Relaxed structures from a DFT study of interstitial He at the Si core of the basal 90° Shockley partial in SiC (P63mc)

They can include metastable forms and reference structures, such as a clean host or a free molecule. Learned potentials proposed many of the starting structures, and made any amorphous part.

The defect in the dipole's cell (C448HeSi448, charge +1, net moment 1 μB), relaxed in r2SCAN:
897
Lattice="19.5304 -20.1947 -1.4829 17.7455 20.1947 1.5496 0 0 12.3107" pbc="T T T"
C 7.012 -2.978 -0.084
Si 5.334 -2.253 -0.104
C 19.1 -17.97 -0.032
Si 20.901 -17.346 -0.034
C 20.982 -15.452 -0.01
C 15.687 -15.425 -0.012
Si 17.463 -14.801 -0.007
Si 22.776 -14.828 -0.004
C 17.498 -12.908 0.014
C 22.814 -12.922 0.022
Si 15.737 -12.275 0.015
Si 21.042 -12.287 0.021
Si 26.389 -12.318 0.045
C 10.429 -10.413 0.025
C 15.736 -10.396 0.034
C 21.052 -10.392 0.039
Si 13.964 -9.777 0.034
Si 19.272 -9.761 0.041
Si 24.619 -9.751 0.048
C 8.648 -7.949 0.005
C 29.975 -7.831 0.05
Si 10.421 -7.354 0.038
C 31.815 -5.321 0.027
Si 6.935 -4.851 -0.033
Si 28.181 -4.585 0.035
C 33.737 -2.814 -0.006
C 28.169 -2.606 0.001
Si 31.971 -2.156 -0.019
C 26.399 -10.399 0.051
C 13.942 -7.899 0.052
C 19.25 -7.864 0.06
C 24.616 -7.833 0.063
Si 15.697 -7.258 0.06
Si 21.022 -7.233 0.065
Si 26.4 -7.185 0.064
C 10.413 -5.506 0.062
C 15.645 -5.374 0.085
C 20.968 -5.34 0.085
C 26.384 -5.26 0.076
Si 12.139 -4.818 0.085
Si 17.392 -4.727 0.089
Si 22.735 -4.696 0.09
C 12.084 -2.933 0.132
C 17.279 -2.834 0.112
C 22.616 -2.801 0.115
Si 15.481 -2.218 0.123
Si 20.788 -2.188 0.112
Si 26.225 -2.08 0.12
C 20.571 -0.304 0.128
Si 18.765 0.324 0.123
Si 10.321 -2.407 0.156
C 15.257 -0.334 0.15
Si 13.427 0.278 0.197
Si 24.038 0.372 0.181
C 25.834 -0.222 0.286
C 9.897 -0.573 0.452
C 8.31 -0.558 1.1
C 29.613 -0.202 1.317
C 4.437 -2.875 1.447
Si 7.891 -2.39 1.441
C 2.93 -0.318 1.412
Si 4.76 0.293 1.365
Si 31.404 0.385 1.432
C 4.937 2.183 1.429
Si 6.778 2.767 1.438
Si 18.244 -17.333 1.509
C 23.656 -15.472 1.531
C 18.326 -15.442 1.529
Si 14.833 -14.775 1.53
Si 20.11 -14.812 1.532
Si 7.767 -7.348 1.538
C 7.78 -5.493 1.521
C 31.001 -2.765 1.531
Si 2.714 -2.213 1.451
Si 34.671 -2.188 1.527
Si 29.211 -2.067 1.501
C 34.869 -0.292 1.499
Si 36.681 0.333 1.505
C 31.583 2.272 1.505
Si 33.36 2.882 1.515
Si 28.164 3.027 1.525
C 6.82 4.675 1.494
C 28.178 4.871 1.544
Si 29.949 5.455 1.541
C 12.208 9.775 1.55
Si 10.431 10.432 1.542
C 15.801 12.308 1.53
C 21.1 12.285 1.534
Si 17.586 12.931 1.527
Si 22.872 12.889 1.535
Si 12.244 12.968 1.528
C 17.646 14.824 1.506
C 22.909 14.765 1.511
Si 14.102 15.481 1.503
Si 19.437 15.452 1.501
C 19.555 17.35 1.47
Si 17.812 17.995 1.471
C 14.856 -12.894 1.551
C 20.15 -12.914 1.555
C 25.488 -12.947 1.576
Si 13.092 -12.268 1.552
Si 18.383 -12.283 1.556
Si 23.712 -12.297 1.567
C 13.088 -10.404 1.569
C 18.388 -10.394 1.575
C 23.725 -10.391 1.583
Si 11.314 -9.803 1.566
Si 16.614 -9.764 1.577
Si 21.942 -9.757 1.582
Si 27.292 -9.752 1.593
C 11.303 -7.943 1.577
C 16.589 -7.875 1.596
C 21.928 -7.852 1.6
C 27.297 -7.823 1.599
Si 13.054 -7.296 1.593
Si 18.352 -7.243 1.602
Si 23.706 -7.214 1.604
Si 29.082 -7.181 1.586
C 13.02 -5.423 1.619
C 18.296 -5.355 1.624
C 23.664 -5.313 1.623
C 29.096 -5.248 1.572
Si 9.543 -4.916 1.602
Si 14.753 -4.751 1.628
Si 20.054 -4.714 1.628
Si 25.443 -4.658 1.622
Si 30.927 -4.67 1.562
C 25.337 -2.754 1.645
C 10.51 2.085 1.648
C 15.938 2.202 1.648
C 21.244 2.231 1.64
C 26.427 2.397 1.63
Si 12.304 2.768 1.647
Si 17.699 2.838 1.637
Si 22.976 2.886 1.634
C 12.237 4.671 1.603
C 17.615 4.726 1.609
C 22.919 4.766 1.606
Si 8.627 5.285 1.56
Si 14.02 5.33 1.602
Si 19.377 5.367 1.605
Si 24.658 5.442 1.59
C 8.636 7.217 1.555
C 13.993 7.238 1.578
C 19.34 7.259 1.582
C 24.642 7.307 1.576
C 29.954 7.321 1.561
Si 12.204 7.861 1.569
Si 17.558 7.88 1.577
Si 22.867 7.9 1.578
Si 28.18 7.926 1.564
C 17.551 9.771 1.556
C 22.856 9.769 1.562
Si 15.777 10.406 1.551
Si 21.088 10.399 1.555
Si 26.397 10.384 1.566
C 9.558 -3.086 1.666
C 14.652 -2.859 1.66
C 19.935 -2.82 1.651
Si 12.868 -2.26 1.681
Si 18.125 -2.201 1.653
Si 23.473 -2.159 1.655
C 17.921 -0.316 1.666
C 23.2 -0.279 1.699
Si 16.105 0.309 1.68
Si 21.404 0.341 1.669
C 12.578 -0.377 1.763
Si 10.705 0.186 1.891
Si 26.603 0.554 1.856
Si 7.493 0.207 2.747
Si 28.811 0.548 2.803
C 5.62 -0.36 2.875
C 19.1 -17.971 3.045
Si 20.901 -17.346 3.043
Si 6.935 -4.851 3.045
C 7.012 -2.978 2.993
Si 5.334 -2.253 2.974
C 32.208 -0.266 2.997
Si 2.073 0.321 2.96
Si 34.028 0.35 3.033
C 7.685 2.105 2.967
C 2.239 2.212 2.983
C 29.004 2.389 3.047
Si 4.056 2.826 2.977
Si 30.765 2.946 3.046
Si 5.93 5.331 3.034
C 14.978 14.839 3.046
C 20.29 14.808 3.045
Si 22.071 15.423 3.041
Si 16.781 15.464 3.041
C 16.895 17.363 3.016
C 20.982 -15.452 3.067
C 15.686 -15.425 3.066
Si 17.463 -14.801 3.071
Si 22.776 -14.828 3.074
C 17.498 -12.908 3.092
C 22.814 -12.922 3.1
Si 15.737 -12.274 3.093
Si 21.042 -12.287 3.098
Si 26.389 -12.318 3.123
C 10.429 -10.413 3.102
C 15.736 -10.396 3.111
C 21.052 -10.392 3.117
C 26.399 -10.399 3.128
Si 13.964 -9.777 3.112
Si 19.273 -9.76 3.118
Si 24.619 -9.751 3.126
C 8.648 -7.949 3.083
C 13.942 -7.899 3.129
C 19.251 -7.863 3.137
C 24.616 -7.833 3.14
C 29.975 -7.831 3.127
Si 10.421 -7.354 3.115
Si 15.697 -7.258 3.138
Si 21.023 -7.232 3.142
Si 26.4 -7.185 3.141
C 10.413 -5.506 3.139
C 31.816 -5.323 3.104
Si 28.184 -4.594 3.106
C 33.737 -2.812 3.071
C 28.18 -2.63 3.068
Si 31.972 -2.16 3.054
C 34.199 2.238 3.054
Si 9.545 2.691 3.139
Si 25.554 2.994 3.149
C 9.528 4.625 3.118
C 14.936 4.709 3.148
C 20.275 4.739 3.149
C 25.542 4.844 3.131
C 30.81 4.816 3.075
Si 11.32 5.294 3.132
Si 16.709 5.353 3.143
Si 22.027 5.387 3.142
Si 27.3 5.474 3.091
C 11.311 7.218 3.11
C 16.672 7.251 3.119
C 21.996 7.271 3.121
C 27.295 7.33 3.102
Si 9.531 7.862 3.094
Si 14.885 7.871 3.114
Si 20.218 7.886 3.117
Si 25.519 7.919 3.112
C 9.537 9.785 3.082
C 14.883 9.771 3.093
C 20.208 9.769 3.098
C 25.511 9.776 3.106
Si 13.106 10.412 3.086
Si 18.438 10.404 3.092
Si 23.737 10.39 3.098
C 13.129 12.325 3.069
C 18.458 12.3 3.07
C 23.74 12.261 3.079
Si 14.922 12.941 3.065
Si 20.235 12.92 3.068
C 15.645 -5.374 3.162
C 20.97 -5.338 3.163
C 26.384 -5.26 3.152
Si 12.139 -4.818 3.162
Si 17.392 -4.727 3.167
Si 22.738 -4.695 3.169
C 12.084 -2.933 3.21
C 17.278 -2.835 3.19
C 22.623 -2.798 3.198
Si 10.321 -2.407 3.234
Si 15.481 -2.219 3.201
Si 20.791 -2.187 3.193
Si 26.197 -2.1 3.169
C 15.256 -0.334 3.229
C 20.578 -0.302 3.212
Si 18.767 0.324 3.204
Si 24.006 0.381 3.241
C 13.246 2.17 3.198
C 18.605 2.216 3.181
C 23.858 2.27 3.18
Si 15.019 2.818 3.182
Si 20.353 2.854 3.175
C 25.792 -0.207 3.336
Si 13.427 0.278 3.275
C 9.897 -0.573 3.529
C 8.31 -0.558 4.178
C 29.546 -0.208 4.421
Si 4.76 0.293 4.442
C 4.437 -2.875 4.525
Si 7.891 -2.39 4.519
Si 2.714 -2.213 4.528
C 2.93 -0.318 4.489
Si 31.401 0.397 4.524
C 4.937 2.183 4.507
Si 6.778 2.767 4.515
C 19.554 17.35 4.547
Si 17.812 17.995 4.549
C 18.004 19.891 4.524
Si 18.246 -17.332 4.586
C 23.656 -15.472 4.608
C 18.327 -15.442 4.606
Si 14.835 -14.773 4.609
Si 20.111 -14.812 4.61
C 14.856 -12.893 4.629
C 20.15 -12.913 4.633
Si 13.092 -12.268 4.631
Si 18.383 -12.282 4.634
Si 23.712 -12.297 4.644
C 13.088 -10.404 4.646
Si 11.314 -9.803 4.644
Si 7.767 -7.347 4.615
C 7.78 -5.493 4.598
Si 30.933 -4.679 4.641
C 31.02 -2.772 4.61
Si 34.672 -2.188 4.605
Si 29.247 -2.117 4.586
C 34.874 -0.293 4.571
Si 36.683 0.333 4.58
C 31.576 2.277 4.585
Si 33.361 2.885 4.594
Si 28.171 3.028 4.599
C 6.82 4.675 4.571
C 28.178 4.869 4.622
Si 8.627 5.285 4.638
Si 29.949 5.456 4.618
C 8.636 7.217 4.632
C 29.953 7.321 4.639
Si 12.204 7.861 4.647
Si 28.18 7.927 4.642
C 12.208 9.775 4.628
C 17.551 9.771 4.634
C 22.856 9.769 4.64
Si 10.431 10.432 4.62
Si 15.777 10.406 4.628
Si 21.088 10.399 4.633
Si 26.397 10.384 4.643
C 15.801 12.309 4.608
C 21.1 12.285 4.611
Si 17.586 12.931 4.605
Si 22.872 12.889 4.612
Si 12.245 12.966 4.605
C 17.645 14.824 4.583
C 22.909 14.765 4.589
Si 14.103 15.481 4.58
Si 19.436 15.452 4.578
C 25.488 -12.947 4.654
C 18.388 -10.394 4.653
C 23.725 -10.391 4.66
Si 16.614 -9.764 4.654
Si 21.943 -9.756 4.66
Si 27.292 -9.752 4.671
C 11.303 -7.943 4.655
C 16.589 -7.875 4.674
C 21.929 -7.851 4.678
C 27.297 -7.822 4.677
Si 13.054 -7.296 4.67
Si 18.352 -7.243 4.679
Si 23.708 -7.213 4.682
Si 29.083 -7.182 4.665
C 13.02 -5.423 4.697
C 18.296 -5.355 4.701
C 23.669 -5.31 4.701
C 29.098 -5.246 4.653
Si 9.543 -4.916 4.679
Si 14.752 -4.751 4.706
Si 20.054 -4.715 4.706
Si 25.45 -4.653 4.704
C 9.558 -3.086 4.744
C 14.652 -2.859 4.738
C 19.936 -2.82 4.729
C 25.363 -2.743 4.739
Si 18.124 -2.202 4.731
Si 23.489 -2.158 4.741
He 27.44 -1.121 4.663
C 17.922 -0.316 4.745
C 10.51 2.085 4.726
C 15.939 2.202 4.726
C 21.25 2.232 4.72
C 26.419 2.428 4.705
Si 12.304 2.768 4.724
Si 17.699 2.838 4.716
Si 22.981 2.887 4.716
C 12.237 4.671 4.681
C 17.615 4.726 4.687
C 22.921 4.766 4.686
Si 14.02 5.33 4.68
Si 19.377 5.367 4.683
Si 24.66 5.441 4.672
C 13.992 7.238 4.656
C 19.34 7.259 4.66
C 24.643 7.306 4.655
Si 17.558 7.88 4.655
Si 22.867 7.9 4.656
Si 12.867 -2.26 4.758
C 12.578 -0.377 4.84
C 23.228 -0.274 4.791
Si 16.105 0.309 4.758
Si 21.415 0.342 4.756
Si 26.476 0.625 4.869
Si 10.704 0.186 4.969
Si 7.493 0.207 5.825
C 5.62 -0.36 5.953
Si 2.074 0.321 6.037
Si 28.924 0.58 5.969
C 7.685 2.105 6.045
C 19.101 -17.97 6.122
Si 20.902 -17.346 6.121
C 20.983 -15.452 6.145
C 15.688 -15.424 6.144
Si 17.464 -14.8 6.149
Si 6.935 -4.851 6.122
C 7.012 -2.978 6.071
Si 5.334 -2.253 6.052
Si 31.977 -2.158 6.142
C 32.227 -0.265 6.066
Si 34.038 0.349 6.105
C 2.24 2.212 6.06
C 34.202 2.239 6.13
C 28.999 2.403 6.134
Si 4.056 2.826 6.054
Si 30.776 2.956 6.134
Si 5.93 5.331 6.111
C 13.128 12.325 6.147
C 18.458 12.3 6.147
Si 14.922 12.941 6.143
Si 20.235 12.92 6.146
C 14.977 14.84 6.123
C 20.29 14.808 6.122
Si 22.071 15.423 6.118
Si 16.781 15.464 6.119
C 16.895 17.363 6.093
Si 22.776 -14.828 6.151
C 17.499 -12.908 6.169
C 22.814 -12.922 6.177
Si 15.737 -12.274 6.171
Si 21.042 -12.287 6.176
Si 26.389 -12.318 6.2
C 10.429 -10.413 6.18
C 15.736 -10.396 6.189
C 21.052 -10.391 6.195
C 26.399 -10.399 6.206
Si 13.964 -9.777 6.189
Si 19.273 -9.76 6.196
Si 24.619 -9.751 6.203
C 8.648 -7.949 6.161
C 13.942 -7.899 6.207
C 19.251 -7.863 6.215
C 24.616 -7.833 6.218
C 29.975 -7.831 6.207
Si 10.421 -7.354 6.193
Si 15.697 -7.258 6.216
Si 21.023 -7.232 6.22
Si 26.4 -7.186 6.22
C 10.413 -5.506 6.217
C 15.645 -5.375 6.24
C 20.97 -5.339 6.24
C 26.388 -5.261 6.234
C 31.817 -5.323 6.185
Si 12.139 -4.817 6.24
Si 17.392 -4.728 6.244
Si 22.739 -4.696 6.246
Si 28.191 -4.602 6.2
C 33.74 -2.813 6.152
C 28.199 -2.649 6.177
Si 9.545 2.692 6.216
C 9.528 4.625 6.196
C 14.936 4.709 6.225
C 20.276 4.739 6.226
C 25.546 4.843 6.214
C 30.809 4.82 6.155
Si 11.32 5.295 6.21
Si 16.709 5.353 6.221
Si 22.028 5.387 6.221
Si 27.302 5.476 6.173
C 11.311 7.218 6.188
C 16.672 7.252 6.197
C 21.996 7.27 6.199
C 27.296 7.331 6.179
Si 9.531 7.862 6.172
Si 14.885 7.871 6.191
Si 20.218 7.886 6.195
Si 25.519 7.919 6.191
C 9.538 9.785 6.16
C 14.883 9.771 6.17
C 20.208 9.769 6.175
C 25.511 9.776 6.184
Si 13.106 10.412 6.164
Si 18.438 10.404 6.169
Si 23.737 10.39 6.176
C 23.74 12.261 6.157
C 12.084 -2.933 6.287
C 17.278 -2.835 6.268
C 22.625 -2.799 6.274
Si 10.32 -2.407 6.311
Si 15.481 -2.219 6.279
Si 20.792 -2.188 6.27
Si 26.243 -2.113 6.299
C 15.256 -0.334 6.306
C 20.58 -0.304 6.289
Si 18.769 0.324 6.281
Si 24.055 0.386 6.336
C 13.246 2.17 6.276
C 18.607 2.215 6.258
C 23.872 2.268 6.263
Si 15.019 2.818 6.26
Si 20.355 2.855 6.254
Si 25.564 2.995 6.267
C 25.938 -0.213 6.429
Si 13.427 0.278 6.352
C 9.897 -0.573 6.607
C 8.309 -0.558 7.256
C 29.629 -0.202 7.496
Si 4.76 0.293 7.52
C 4.437 -2.875 7.603
Si 7.891 -2.39 7.597
Si 2.714 -2.213 7.606
C 2.93 -0.318 7.567
C 34.877 -0.292 7.648
Si 31.431 0.39 7.604
C 4.937 2.183 7.585
Si 6.778 2.767 7.593
C 6.82 4.675 7.649
C 19.555 17.349 7.625
Si 17.812 17.995 7.626
C 18.005 19.891 7.6
Si 18.247 -17.332 7.664
C 23.656 -15.472 7.686
C 18.328 -15.441 7.684
Si 14.835 -14.773 7.687
Si 20.111 -14.812 7.688
C 14.857 -12.893 7.707
C 20.151 -12.913 7.71
C 25.488 -12.947 7.732
Si 13.093 -12.268 7.709
Si 18.384 -12.282 7.712
Si 23.712 -12.297 7.722
C 13.088 -10.404 7.724
C 18.389 -10.394 7.731
C 23.725 -10.391 7.738
Si 11.314 -9.803 7.722
Si 16.614 -9.764 7.732
Si 21.943 -9.756 7.738
Si 27.292 -9.753 7.749
C 11.302 -7.943 7.732
Si 7.767 -7.347 7.693
Si 13.054 -7.296 7.748
Si 29.084 -7.183 7.748
C 7.78 -5.493 7.676
C 29.1 -5.251 7.738
Si 30.93 -4.671 7.722
C 31.008 -2.765 7.692
Si 34.674 -2.188 7.685
Si 29.219 -2.077 7.669
Si 36.685 0.333 7.658
C 31.585 2.277 7.662
Si 33.365 2.886 7.673
Si 28.164 3.035 7.704
C 28.179 4.875 7.702
Si 8.627 5.285 7.716
Si 29.95 5.458 7.701
C 8.636 7.217 7.71
C 13.992 7.238 7.733
C 19.34 7.259 7.737
C 24.643 7.306 7.733
C 29.954 7.323 7.717
Si 12.204 7.861 7.724
Si 17.558 7.88 7.733
Si 22.867 7.9 7.734
Si 28.18 7.927 7.72
C 12.208 9.775 7.706
C 17.551 9.771 7.712
C 22.856 9.769 7.717
Si 10.431 10.432 7.698
Si 15.777 10.406 7.706
Si 21.088 10.399 7.711
Si 26.397 10.385 7.721
C 15.801 12.309 7.685
C 21.1 12.285 7.689
Si 17.586 12.931 7.683
Si 22.872 12.89 7.69
Si 12.245 12.966 7.684
C 17.645 14.824 7.661
C 22.909 14.765 7.666
Si 14.104 15.48 7.66
Si 19.437 15.452 7.656
C 16.589 -7.875 7.751
C 21.929 -7.851 7.756
C 27.298 -7.823 7.755
Si 18.352 -7.243 7.757
Si 23.707 -7.213 7.76
C 13.02 -5.423 7.775
C 18.296 -5.355 7.779
C 23.668 -5.311 7.779
Si 9.543 -4.916 7.757
Si 14.752 -4.751 7.784
Si 20.054 -4.715 7.783
Si 25.448 -4.655 7.783
C 9.558 -3.086 7.822
C 14.652 -2.859 7.815
C 19.936 -2.821 7.805
C 25.355 -2.747 7.82
Si 12.867 -2.26 7.836
Si 18.125 -2.202 7.807
Si 23.49 -2.163 7.816
C 17.922 -0.317 7.821
Si 16.105 0.309 7.835
Si 21.424 0.342 7.826
C 10.51 2.085 7.803
C 15.939 2.202 7.803
C 21.252 2.23 7.796
C 26.432 2.397 7.796
Si 12.304 2.768 7.802
Si 17.7 2.838 7.793
Si 22.984 2.883 7.801
C 12.237 4.671 7.759
C 17.615 4.726 7.764
C 22.922 4.764 7.763
Si 14.02 5.33 7.758
Si 19.377 5.367 7.76
Si 24.661 5.441 7.754
C 12.577 -0.377 7.918
C 23.247 -0.279 7.859
Si 10.704 0.186 8.047
Si 26.643 0.558 8.052
Si 7.493 0.207 8.902
C 5.619 -0.36 9.031
Si 28.84 0.556 8.997
C 7.012 -2.978 9.149
Si 5.334 -2.253 9.129
C 32.242 -0.266 9.148
Si 2.073 0.321 9.115
C 7.685 2.105 9.123
C 2.24 2.213 9.138
Si 4.056 2.826 9.132
C 19.102 -17.97 9.201
Si 20.902 -17.346 9.199
C 20.983 -15.452 9.223
C 15.689 -15.425 9.221
Si 17.464 -14.8 9.226
Si 22.776 -14.828 9.229
C 17.499 -12.908 9.247
Si 15.737 -12.274 9.249
C 8.648 -7.949 9.238
Si 6.935 -4.851 9.2
C 33.74 -2.814 9.229
C 28.174 -2.605 9.239
Si 31.975 -2.157 9.218
Si 34.042 0.349 9.185
C 34.205 2.239 9.208
C 29.013 2.4 9.209
Si 30.772 2.95 9.212
C 30.813 4.819 9.232
Si 5.93 5.331 9.189
Si 9.531 7.862 9.249
C 9.538 9.785 9.238
C 14.883 9.771 9.248
Si 13.106 10.412 9.242
Si 18.438 10.404 9.247
C 13.129 12.325 9.226
C 18.458 12.3 9.225
C 23.74 12.261 9.234
Si 14.922 12.941 9.221
Si 20.235 12.92 9.223
C 14.978 14.839 9.202
C 20.29 14.808 9.2
Si 22.071 15.424 9.196
Si 16.781 15.464 9.197
C 16.897 17.363 9.171
C 22.814 -12.922 9.255
Si 21.042 -12.287 9.254
Si 26.389 -12.318 9.278
C 10.429 -10.413 9.258
C 15.736 -10.396 9.267
C 21.052 -10.391 9.272
C 26.399 -10.399 9.284
Si 13.964 -9.776 9.267
Si 19.273 -9.76 9.274
Si 24.62 -9.751 9.281
C 13.942 -7.899 9.285
C 19.251 -7.863 9.293
C 24.616 -7.832 9.296
C 29.976 -7.832 9.286
Si 10.421 -7.354 9.271
Si 15.697 -7.258 9.293
Si 21.023 -7.232 9.298
Si 26.4 -7.184 9.297
C 10.413 -5.506 9.295
C 15.645 -5.375 9.318
C 20.97 -5.339 9.318
C 26.386 -5.259 9.311
C 31.817 -5.321 9.263
Si 12.139 -4.818 9.317
Si 17.392 -4.728 9.322
Si 22.738 -4.696 9.324
Si 28.183 -4.587 9.271
C 17.278 -2.835 9.345
C 22.624 -2.799 9.349
Si 20.793 -2.188 9.346
C 18.606 2.215 9.335
C 23.867 2.262 9.342
Si 9.545 2.691 9.294
Si 15.018 2.818 9.337
Si 20.355 2.853 9.331
Si 25.566 2.979 9.334
C 9.528 4.625 9.273
C 14.936 4.709 9.302
C 20.276 4.738 9.303
C 25.545 4.837 9.291
Si 11.32 5.294 9.288
Si 16.708 5.353 9.298
Si 22.028 5.386 9.299
Si 27.299 5.475 9.252
C 11.311 7.218 9.265
C 16.672 7.251 9.275
C 21.996 7.27 9.276
C 27.295 7.331 9.257
Si 14.885 7.871 9.269
Si 20.218 7.886 9.273
Si 25.519 7.919 9.269
C 20.208 9.769 9.253
C 25.511 9.777 9.261
Si 23.737 10.39 9.254
C 12.084 -2.933 9.365
Si 10.32 -2.407 9.389
Si 15.481 -2.219 9.356
Si 26.23 -2.08 9.363
C 15.255 -0.334 9.383
C 20.586 -0.303 9.361
Si 13.427 0.278 9.43
Si 18.771 0.324 9.356
Si 24.051 0.372 9.423
C 13.246 2.17 9.353
C 25.844 -0.222 9.524
C 9.897 -0.573 9.685
C 8.31 -0.558 10.333
C 2.929 -0.318 10.646
C 29.626 -0.197 10.554
Si 4.759 0.293 10.598
Si 18.246 -17.333 10.742
C 4.437 -2.875 10.68
Si 7.891 -2.39 10.674
Si 2.714 -2.213 10.684
Si 29.212 -2.057 10.74
C 34.879 -0.293 10.729
Si 36.685 0.333 10.737
Si 31.416 0.386 10.672
C 4.937 2.183 10.662
C 31.587 2.274 10.739
Si 6.778 2.767 10.671
C 6.82 4.675 10.727
C 17.646 14.824 10.739
C 22.909 14.765 10.744
Si 14.104 15.481 10.738
Si 19.437 15.452 10.734
C 19.555 17.349 10.703
Si 17.813 17.995 10.705
C 18.005 19.891 10.679
C 23.656 -15.472 10.764
C 18.327 -15.442 10.762
Si 14.834 -14.775 10.763
Si 20.111 -14.812 10.765
C 14.856 -12.894 10.784
C 20.151 -12.914 10.788
C 25.488 -12.947 10.809
Si 13.092 -12.268 10.786
Si 18.384 -12.282 10.789
Si 23.712 -12.297 10.8
C 13.088 -10.404 10.802
C 18.388 -10.394 10.808
C 23.725 -10.391 10.816
Si 11.314 -9.803 10.8
Si 16.614 -9.764 10.81
Si 21.942 -9.756 10.816
Si 27.292 -9.752 10.826
C 11.303 -7.943 10.81
C 16.589 -7.875 10.829
C 21.928 -7.851 10.833
C 27.297 -7.822 10.833
Si 7.767 -7.347 10.771
Si 13.054 -7.296 10.826
Si 18.352 -7.243 10.835
Si 23.707 -7.213 10.838
Si 29.082 -7.179 10.822
C 7.78 -5.493 10.754
C 29.095 -5.241 10.81
Si 9.543 -4.916 10.835
Si 30.928 -4.666 10.798
C 31.001 -2.762 10.766
Si 34.674 -2.188 10.762
Si 33.363 2.883 10.75
Si 28.166 3.027 10.767
C 12.237 4.671 10.836
C 17.615 4.726 10.842
C 22.92 4.764 10.841
C 28.178 4.872 10.778
Si 8.627 5.285 10.794
Si 14.02 5.33 10.835
Si 19.377 5.367 10.837
Si 24.66 5.439 10.828
Si 29.949 5.456 10.776
C 8.636 7.217 10.787
C 13.993 7.238 10.811
C 19.339 7.259 10.815
C 24.642 7.305 10.81
C 29.954 7.322 10.794
Si 12.205 7.861 10.802
Si 17.558 7.88 10.81
Si 22.867 7.899 10.811
Si 28.18 7.927 10.798
C 12.208 9.775 10.783
C 17.551 9.771 10.789
C 22.856 9.769 10.795
Si 10.431 10.432 10.777
Si 15.777 10.406 10.784
Si 21.088 10.399 10.788
Si 26.398 10.385 10.799
C 15.801 12.308 10.763
C 21.1 12.285 10.767
Si 17.586 12.931 10.76
Si 22.872 12.89 10.768
Si 12.245 12.968 10.762
C 13.02 -5.423 10.852
C 18.295 -5.355 10.856
C 23.666 -5.311 10.856
Si 14.752 -4.751 10.861
Si 20.053 -4.715 10.861
Si 25.446 -4.651 10.859
C 9.558 -3.086 10.899
C 14.652 -2.859 10.893
C 19.934 -2.821 10.881
C 25.352 -2.748 10.893
Si 12.868 -2.26 10.914
Si 18.124 -2.202 10.884
Si 23.485 -2.159 10.894
C 17.922 -0.316 10.896
C 23.218 -0.279 10.941
Si 16.105 0.309 10.911
Si 21.416 0.34 10.907
C 10.51 2.085 10.881
C 15.938 2.202 10.881
C 21.248 2.23 10.874
C 26.431 2.391 10.869
Si 12.304 2.768 10.879
Si 17.699 2.838 10.87
Si 22.982 2.881 10.874
C 12.578 -0.377 10.996
Si 10.705 0.186 11.124
Si 26.623 0.547 11.108
Si 7.493 0.207 11.98
Si 28.83 0.547 12.05
C 5.62 -0.36 12.108
C 32.235 -0.266 12.223
Si 2.072 0.321 12.194
C 7.685 2.105 12.2
C 2.239 2.213 12.216
Si 4.056 2.826 12.21
C 16.897 17.362 12.249
Si 34.036 0.349 12.262
C 34.204 2.238 12.286
C 29.007 2.393 12.282
Si 30.768 2.945 12.283
C 30.811 4.816 12.309
Si 5.93 5.331 12.267
Si 27.299 5.473 12.326
C 11.311 7.218 12.343
C 27.294 7.33 12.335
Si 9.531 7.861 12.327
Si 14.885 7.871 12.347
Si 25.519 7.919 12.345
C 9.537 9.784 12.316
C 14.883 9.771 12.326
C 20.207 9.769 12.331
C 25.511 9.777 12.339
Si 13.106 10.412 12.32
Si 18.438 10.404 12.325
Si 23.737 10.39 12.331
C 13.129 12.325 12.303
C 18.458 12.3 12.303
C 23.74 12.261 12.312
Si 14.922 12.941 12.299
Si 20.235 12.92 12.301
C 14.978 14.839 12.279
C 20.29 14.808 12.278
Si 22.071 15.424 12.274
Si 16.781 15.464 12.274
C 13.246 2.17 12.431
C 18.603 2.215 12.412
C 23.864 2.263 12.418
Si 9.545 2.691 12.372
Si 15.019 2.818 12.415
Si 20.352 2.854 12.407
Si 25.564 2.978 12.4
C 9.528 4.625 12.351
C 14.936 4.709 12.38
C 20.274 4.739 12.381
C 25.544 4.837 12.367
Si 11.32 5.294 12.365
Si 16.709 5.353 12.376
Si 22.026 5.387 12.374
C 16.672 7.251 12.352
C 21.995 7.271 12.353
Si 20.218 7.886 12.35
C 18.003 19.891 13.759
